With r2SCAN, we obtain for an In atom (neighbours O at 2.10, 2.12, 2.13, 2.16 and 2.18 Å; nearest metal In at 2.91 Å; 6.88 Å from the defect) at interstitial H (charge 0; as a hydroxyl; nearest metals Ga at 2.4 Å, Zn at 2.6 Å, In at 2.7 Å, Ga at 3.2 Å and Zn at 3.2 Å) in reduced-density amorphous InGaZnO₄ (ρ = 4.75 g cm⁻³) (remark: not checked against measurements; a learned potential made the glass; it may ionize in a larger cell; this method's Ga and In couplings were 30 to 70% too small in two measured radicals; the isotropic part lacks core polarization) an A_iso(¹¹⁵In) of 105 MHz, a principal value of A(¹¹⁵In) with the smallest magnitude of 104 MHz, a second-strongest principal hyperfine coupling to the indium-115 nucleus of 104 MHz and a largest-magnitude eigenvalue of the In-115 hyperfine matrix of 106 MHz.